Simulation summary

O4VW [I41md, No. 109]
functional: HSE06
DOS within ~0.4 eV of EF: 0.276 states/eV per atom

(010) LiRb2S4V surface [Fddd, No. 70], 16.3 Å film
functional: HSE06
ionisation energy: 5.64 eV

Zr2Co12P7 [P-6], Se substituting for P (site 1 of 3), 1 in 14
functional: r2SCAN
remark: doubtful: the average over energy may be far from the value at the Fermi level itself, and can even change the other way
spin polarization near the Fermi level: 24.64 %

Ba2IrRh3Sn4 [P-4m2, No. 115], neutral interstitial iridium, 30-atom cell, from the pure elements
functional: GAM
remark: doubtful: it includes the strain energy of another functional's geometry
ΔEf: 2.27 eV

ordered Ba0.5Sr0.5SnSe2 [P2/m, No. 10], silver replacing tin (site 1 of 2), 1 in 8
functional: HSE06
remark: doubtful: it includes the strain energy of another functional's geometry
substitutional energy: 1.03 eV

CoC4N2H4Cl2, neutral carbon vacancy in a sheet, 26-atom cell
functional: HSEsol
remark: doubtful
ionisation energy: 6.21 eV

Ge2Rh4Zn [P4/mmm, No. 123], indium replacing zinc, 1 in 4
functional: PBEsol
DOS within ~0.4 eV of EF: 0.333 states/eV per atom

(100) ordered W0.5Mo0.5C surface [Imm2, No. 44], 5.8 Å film
functional: PBEsol
E_surf: 3.95 J m⁻²